Simulation summary

Compound  Space group  Case  Method  Calculated band gap [eV]
trigonal Ge2Bi2Se5  #164  2D slab, 2 layers thick  PBE0@PBE  1.4